DFT results

We ran ωB97X-D3(BJ) on the reactant complex of the gas-phase ligand exchange Nb(CH3)2F3 + Al(CH3)3 → Nb(CH3)3F2 + Al(CH3)2F (singlet) and found that its Nb-F bond length (bond that breaks during the reaction) is 2.00 angstrom, its Mayer bond order of the Nb–F bond broken in the reaction is 0.49, its Al-C bond length (bond that breaks during the reaction) is 2.02 angstrom, its Mayer bond order of the Al–C bond broken in the reaction is 0.81, its r_Nb–C (bond formed during the reaction) is 2.79 angstrom and its Mayer bond order (MBO) of the Nb–C bond created during the reaction is 0.26.
When the reactant complex of the gas-phase ligand exchange NbH2F3 + AlH3 → NbH3F2 + AlH2F (singlet) is calculated with ωB97X-D3(BJ), the Nb-F bond length (bond that breaks during the reaction) is 1.86 angstrom, the Mayer bond order of the Nb–F bond broken in the reaction is 0.99, the Al-H bond length (bond that breaks during the reaction) is 1.73 angstrom, the Mayer bond order of the Al–H bond broken in the reaction is 0.41, the r_Nb–H (bond formed during the reaction) is 1.87 angstrom and the Mayer bond order (MBO) of the Nb–H bond created during the reaction is 0.54.
When the ligand redistribution Nb(CH3)F4(g) + Al(CH3)3(g) → Nb(CH3)2F3(g) + Al(CH3)2F(g) is calculated with ωB97X-D3(BJ), the r(Nb–F) of the reacting bond in the first reactant is 1.87 angstrom, the MBO of the reacting Nb–F bond in reactant 1 is 0.93, the Nb Hirshfeld charge (first reactant) is 1.06 e, the length of the aluminum–carbon bond that reacts in the second reactant is 1.96 angstrom, the Mayer bond order of the reacting Al-C bond in the second reactant is 1.05 and the charge on the aluminum centre in the second reactant by Hirshfeld partitioning is 0.59 e.
We ran ωB97X-D3(BJ) on the NbF2I3 + HI → NbFI4 + HF protolysis transition state in the gas phase (singlet PES) and found that its r(Nb–F) for the bond being broken is 2.06 angstrom, its Mayer bond order (MBO) of the Nb–F bond being broken is 0.54, its r(H–I) for the bond being broken is 1.79 angstrom, its Mayer bond order (MBO) of the H–I bond being broken is 0.62, its d(Nb–I) of the forming bond is 2.98 angstrom and its forming-bond Nb-I Mayer BO is 0.63.